compound; space group; case; theory; remark; result
Rb2HgO2; I4/mmm; Ga substituting for Hg, 1 in 9; r²SCAN; -; "net μ_spin per cell 1 Bohr magnetons; largest on-site spin moment 0.140 Bohr magnetons"
Cu3TaS3Te; R3m; Mn substituting for Cu, 1 in 12; GGA-PBEsol; -; "net μ_spin per cell 4 Bohr magnetons; largest on-site spin moment 3.367 Bohr magnetons"
4H-GeC; P6_3mc; neutral missing Ge atom (site 1 of 2), 32-atom host supercell; AM05; doubtful; "net μ_spin per cell 0.440 Bohr magnetons; largest on-site spin moment 0.207 Bohr magnetons"
AlGa5NP5; Pm; neutral missing Ga atom (site 5 of 5), 24-atom host supercell; GGA-PBEsol; doubtful; net μ_spin per cell 0.987 Bohr magnetons
Pt2Sn3S10; C2/m; S-site As (site 1 of 5), 1 of 30 replaced; DFT-LDA; doubtful; "net μ_spin per cell 0.372 Bohr magnetons; largest on-site spin moment 0.067 Bohr magnetons"
MoW2S5Te; P3m1; neutral missing Mo atom, 36-atom host supercell; DFT-LDA; doubtful: the moment doesn't fit the electron count, so bands are partly filled on this k-mesh; "net μ_spin per cell 1.757 Bohr magnetons; largest on-site spin moment 0.245 Bohr magnetons"
FeGa3; P42/mnm; Li substituting for Ga (3-fold site), 1 in 24; r2SCAN+rVV10; doubtful; "net μ_spin per cell 2 Bohr magnetons; largest on-site spin moment 1.589 Bohr magnetons"
Ga7Te10; R32; Te-site vanadium (site 4 of 5), 1 of 20 replaced; r2SCAN+rVV10; -; "net μ_spin per cell 3 Bohr magnetons; largest on-site spin moment 2.397 Bohr magnetons"
Zn5CdSSe5; P3m1; neutral missing Zn atom (site 5 of 5), 36-atom host supercell; r²SCAN; doubtful: the moment doesn't fit the electron count, so bands are partly filled on this k-mesh; "net μ_spin per cell 0.635 Bohr magnetons; largest on-site spin moment 0.080 Bohr magnetons"
Pt2VMoSe8; P2; neutral missing Pt atom (site 1 of 2), 24-atom host supercell; HSE; -; net μ_spin per cell 0.000 Bohr magnetons
GaCoCr4S8; F-43m; S-site Bi (next to 1 Co and 3 Cr), 1 of 32 replaced; r²SCAN; -; "net μ_spin per cell 57 Bohr magnetons; largest on-site spin moment 3.091 Bohr magnetons"
Cu3CaO4; Cmmm; O-site S, 12.5% S-doped; DFT-LDA; -; "net μ_spin per cell 0.000 Bohr magnetons; largest on-site spin moment 0.001 Bohr magnetons"
InTe; I4/mcm; Gd substituting for In (4-fold site), 1 in 16; r²SCAN; -; "net μ_spin per cell 7 Bohr magnetons; largest on-site spin moment 7.089 Bohr magnetons"
ordered Ga0.25Al0.75As; P3m1; neutral Ga-on-As antisite (site 4 of 4), 32-atom host supercell; GGA-PBEsol; doubtful; net μ_spin per cell 0.083 Bohr magnetons
In2Ba2O5; Ima2; In-site Zn (6-fold site), 1 of 8 replaced; GGA-PBEsol; doubtful: the moment doesn't fit the electron count, so bands are partly filled on this k-mesh; "net μ_spin per cell 0.666 Bohr magnetons; largest on-site spin moment 0.095 Bohr magnetons"
NiK3O2; P4_2/mnm; neutral native O interstitial, 24-atom host supercell; r²SCAN; -; "net μ_spin per cell 6 Bohr magnetons; largest on-site spin moment 1.430 Bohr magnetons"
Zn5Mg2O7; C2/m; Zn-site Ag (site 1 of 3), 1 of 15 replaced; WC; -; "net μ_spin per cell 1 Bohr magnetons; largest on-site spin moment 0.366 Bohr magnetons"
Cd2Zn4S3Te3; P3m1; Ag substituting for Cd (next to 3 S and 1 Te), 1 in 8; GGA-PBEsol; doubtful; "net μ_spin per cell 0.370 Bohr magnetons; largest on-site spin moment 0.062 Bohr magnetons"
CrRb2F6; Fm-3m; neutral native Rb interstitial, 36-atom host supercell; HISS; -; "net μ_spin per cell 9 Bohr magnetons; largest on-site spin moment 2.513 Bohr magnetons"
WBi2O6; P4_2/mnm; neutral H interstitial defect, 36-atom host supercell; r²SCAN; -; net μ_spin per cell 1 Bohr magnetons
ZrCl2I2; P2/c; neutral missing Cl atom, 30-atom host supercell; rVV10; -; "net μ_spin per cell 1 Bohr magnetons; largest on-site spin moment 0.346 Bohr magnetons"
Y3Sc2Al2N7; C2/m; O substituting for N (next to 3 Al and 3 Y), 1 in 21; DFT-LDA; doubtful; "net μ_spin per cell 0.005 Bohr magnetons; largest on-site spin moment 0.000 Bohr magnetons"
Co3Ru5Ge2Si6; P4mm; Si-site Ni (site 4 of 6), 16.7% Ni-doped; HSE; doubtful; net μ_spin per cell 5.305 Bohr magnetons
2H ε-GaSe; -; Ga-site Rh (site 1 of 2), 1 of 16 replaced; TM; doubtful; "net μ_spin per cell 0.222 Bohr magnetons; largest on-site spin moment 0.137 Bohr magnetons"
2H-SnS2; -; Sn-site Au, 1 of 9 replaced; optB88-vdW; doubtful; "net μ_spin per cell 0.331 Bohr magnetons; largest on-site spin moment 0.070 Bohr magnetons"
Sr2OTe; Cmcm; Br substituting for Te, 1 in 8; GGA-PBEsol; doubtful; "net μ_spin per cell 0.332 Bohr magnetons; largest on-site spin moment 0.005 Bohr magnetons"
BiYK2S4; P2/m; neutral Y-on-K antisite (site 2 of 2), 32-atom host supercell; r²SCAN; doubtful; "net μ_spin per cell 0.162 Bohr magnetons; largest on-site spin moment 0.033 Bohr magnetons"
Al3Ga2In2P7; R3m; neutral missing P atom (site 4 of 7), 42-atom host supercell; LAK; doubtful; "net μ_spin per cell 0.333 Bohr magnetons; largest on-site spin moment 0.060 Bohr magnetons"
ramsdellite TiO2; Pnma; Ti-site Y, 1 of 8 replaced; GGA-PBEsol; -; "net μ_spin per cell 1 Bohr magnetons; largest on-site spin moment 0.546 Bohr magnetons"
InSiTe3; P-31m; Tl substituting for Si, 25% Tl; DFT-LDA; doubtful; "net μ_spin per cell 0.000 Bohr magnetons; largest on-site spin moment 0.000 Bohr magnetons"
Ta3S5; P1; Cl substituting for S (site 10 of 10), 10% Cl; PBEsol+SOC; doubtful; "net μ_spin per cell 0.000 Bohr magnetons; largest on-site spin moment 0.000 Bohr magnetons"
orthorhombic perovskite ZrCaO3; -; Zr-site Au, 1 of 8 replaced; GGA-PBEsol; doubtful; "net μ_spin per cell 0.111 Bohr magnetons; largest on-site spin moment 0.044 Bohr magnetons"